Calculated properties

The recoil ejection of HfF from the surface of rearranged form of bare monoclinic HfO2(001), then modified (O replaced by 2 F: 5.7 per nm²) (kick along the outward normal to the group HfF as a whole, which has 3 Hf-O and 3 Hf-F bonds to the surface and whose Hf lies 1.69 Å below the highest atom, 1.06 nm² cell at 0 K, one trajectory after a recoil of 12.41 eV, the departing fragment being the kicked atoms with any ligands that hung on them, less any that have broken away) was studied in r2SCAN molecular dynamics (remark: may be off, as the trajectory didn't conserve energy well), where its drag-back force on the escaping fragment at 15.74 fs equals 3.65 eV/Å, its drag-back force on the escaping fragment at 32.63 fs equals 4.34 eV/Å, its drag-back force on the escaping fragment at 49.09 fs equals 4.99 eV/Å, its drag-back force on the escaping fragment at 69.67 fs equals 4.86 eV/Å, its drag-back force on the escaping fragment at 99.67 fs equals 3.33 eV/Å and its drag-back force on the escaping fragment at 138.33 fs equals 0.67 eV/Å.